Calculated properties

[ωB97M-V//r2SCAN+rVV10] CoCp(CO)2 adsorbed on bare wurtzite ZnO(10-10), coverage 0.75 per nm², intact (remark: not checked against measurements): adsorption energy (negative if bound) = -1.92 eV
[ωB97X-D3(BJ)] product complex of the gas-phase protolysis Rh(EtCp)(CO)2 + N2H4 → Rh(NH2NH)(CO)2 + EtCpH, singlet; EtCpH: 1-ethylcyclopentadiene: H-C distance (bond that the reaction forms) = 1.11 Å, H-C Mayer bond order (bond that the reaction forms) = 0.91
[r2SCAN on HSE06 geometries] monoclinic hafnium oxide (space group P21/c), pair made of a substitutional lutetium impurity at the hafnium site and a substitutional zirconium impurity at the hafnium site (Lu_Hf–Zr_Hf), charge +1, spin 1, about C1 symmetry, nucleus: Zr with 7 O at 2.07 to 2.18 Å, part of the defect, 3.69 Å from the atom with the most spin (remark: the isotropic part lacks core polarization; in a test radical the isotropic part was over 25% off the all-electron value): axial ⁹¹Zr hyperfine coupling b (A∥ = a + 2b) = -0.33 MHz
[rev-vdW-DF2] atomic Si adsorbed on Si-terminated Mo3Si(110) precovered with 17.7 Si per nm², 1.35 nm² cell (remark: this method missed its lab check on clean surfaces; the surface itself rearranges; the search may have missed a lower arrangement of the layer): formation energy (against SiH4(g) and H2(g)) = -0.09 eV, change in adsorption energy from the clean surface (positive if weaker) = 0.49 eV
[LAK on r2SCAN geometries] non-crystalline In-Ga oxide of metal composition In:Ga = 2:1, Ga atom (bonded to 4 O at 1.79 to 1.92 Å), defect-free, quenched sample 5 (remark: such values missed their lab check; a learned potential made the glass): quadrupole coupling C_Q of ⁷¹Ga = -15.2 MHz
[RPBE//rev-vdW-DF2] reaction Al(N(CH3)2)3* → Al(N(CH3)2)2* + N(CH3)2* on Al/Ni-terminated NiAl(110) precovered with 1.2 iPr-amd per nm², 1.64 nm² cell, iPr-amd: N,N'-diisopropylacetamidinate (remark: the reactant is unbound in this method, so this means little): activation barrier from the adsorbed reactant = 0.80 eV
[r2SCAN ΔSCF on r2SCAN+rVV10 geometries] β-Si3N4(0001) with 6.0 F and 6.0 NH per nm², Cl atom (bonded to Al; accepting an H bond from N) of intact adsorbed AlMe2Cl, coverage 0.67 per nm² (remark: not checked against measurements): core-level Cl 2p3/2 binding-energy shift (relative to Cl bonded to Al in gaseous AlMe2Cl) = -1.32 eV, initial-state part of the Cl 2p3/2 shift (relative to Cl bonded to Al in gaseous AlMe2Cl) = -0.22 eV, final-state (screening) part of the Cl 2p3/2 shift (relative to Cl bonded to Al in gaseous AlMe2Cl) = -1.10 eV
[r2SCAN+rVV10] BaF2(111), reaction BaI2* → Ba vacancy + BaI2(g) at a top Ba atom (originally bonded to 7 F), 1.48 nm² cell (remark: not checked against measurements; a state may be metastable): desorption energy of the etch product = 5.84 eV
[transition-state theory on r2SCAN+rVV10] a single Mn adatom at a close-packed step of Au(100) (remark: this method missed its lab check on barriers): rate per path of descending the step by a hop (25 °C) = 0.00025 s⁻¹, rate per path of descending the step by a hop (100 °C) = 0.47 s⁻¹, rate per path of descending the step by a hop (250 °C) = 2500 s⁻¹, rate per path of descending the step by a hop (400 °C) = 290000 s⁻¹
[PBEsol on HSE06 geometries] β-gallium oxide, pair made of a substitutional calcium impurity at the gallium site and a substitutional nitrogen impurity at the oxygen site (Ca_Ga–N_O), charge +3, spin 1/2, on the O site with 3 Ga at a mean 1.91 Å and the Ga site with 6 O at a mean 2.00 Å, about C1 symmetry, nucleus: Ga with 4 O at 1.78 to 2.02 Å, 2.76 Å from the atom with the most spin (remark: the isotropic part lacks core polarization): isotropic ⁶⁹Ga hyperfine coupling a = 68.9 MHz, axial ⁶⁹Ga hyperfine coupling b (A∥ = a + 2b) = 6.80 MHz
[r2SCAN+rVV10] amorphous Y2Si2O7, reaction Si-O + NH3 → Si-NH2 + H-O of one molecule with one Si-O bond, at one 1.65 Å bond picked for a low product, with the attacked Si bonded to 4 O, and the leaving O to 1 Si and 2 Y at angles of 92° and 122° to the bond (remark: not checked against measurements; a learned potential made the glass; other bonds change too; the search is unsure in glasses with a metal): energy of the molecule beside the bond before it reacts (relative to the free gas and the empty glass) = 1.23 eV
[RPBE//rev-vdW-DF2] the reaction 7/2 [Al(N(CH3)2)3]2(g) + ZrF4(g) → ZrAl3(s) + 4 AlF(g) + 21 CH3NCH2(g) + 21/2 H2(g) (remark: this method missed its lab check, putting depositions too far uphill): electronic reaction energy = 32.27 eV, reaction free energy with each gas at 1 bar (200 °C) = 5.01 eV, reaction free energy with each gas at 1 bar (300 °C) = 0.19 eV, reaction free energy with each gas at 1 bar (400 °C) = -4.65 eV
[HSE06 ΔSCF on r2SCAN geometries] amorphous In-Ga-Zn-O (In:Ga:Zn = 2:1:1), nearest metal to an H on metal at interstitial H (charge -1) (remark: not checked against measurements; a learned potential made the glass; some sites include a lasting rearrangement of the glass; most sites probably have a lower form): scatter (1σ) of the core-level Ga 2p binding-energy shift (over 8 sites where that is Ga) = 0.35 eV
[RPBE//rev-vdW-DF2] reaction Si3H8* → SiH3SiHSiH3* + H* on Ni-terminated δ-Ni2Si(100) (axes b < a < c) precovered with 2.9 PF3 per nm², 1.05 nm² cell (remark: the layer rearranges into a higher form than its reference, and a lower one may exist; an adsorbate has partly split; it may split as it lands): activation barrier from the adsorbed reactant = 0.10 eV
[r²SCAN] B-Nb2O5 (space group C2/c), Br on O's site, on the 4e site with 2 Nb neighbours at a mean 1.93 Å: unpaired electrons (charge +7) = 0.0, unpaired electrons (charge +1) = 0.0, unpaired electrons (charge 0) = 1
[r2SCAN molecular dynamics] aluminum fluoride, recoiling F atom, α-AlF3 structure, bonded to 2 Al, 176-atom cell at 0 K, kicked along [-0.58 -0.37 0.94 1], 82° from pointing at a bonded neighbour, on a line that passes 0.9 Å from the F atom 2.8 Å ahead, one trajectory after a recoil of 18.8 eV: distance of the struck atom from its site (at 30.89 fs) = 2.51 Å, distance of the struck atom from its site (at 44.8 fs) = 2.84 Å, distance of the struck atom from its site (at 69.83 fs) = 2.85 Å, distance of the struck atom from its site (at 101.85 fs) = 3.05 Å, distance of the struck atom from its site (at 152.94 fs) = 2.68 Å, distance of the struck atom from its site (at 226.49 fs) = 2.33 Å